Simulation summary

Formula & Symmetry & Method & Remark & me* [m_e] \\
\hline
ZnCdHg2Te4 & I-4, No. 82 & r2SCAN+D4 & - & 0.04 \\
LiBaSeH & P4/nmm & r2SCAN & - & 0.41 \\
AlGa2B2P5 & R3m, No. 160 & r2SCAN & - & 0.39 \\
In2ScSbTe6 & Pm, No. 6 & rVV10 & doubtful & 0.42 \\
ZrSn2S3Se3 & P3m1 & HSE06+D3(BJ) & - & 0.59 \\
ZnC2N2S2 & C2/m, No. 12 & rVV10 & - & 1.17 \\
Au2Cs4SbP & Amm2, No. 38 & r2SCAN & - & 0.47 \\
LiFeZrSnO6 & R3 & PBEsol & not the ground state & 2.83 \\